DFT results

* Y2FeC [#71]: r²SCAN+rVV10 nearest neighbours (Fe–C) 1.86 Å, nearest neighbours (Y–C) 2.44 Å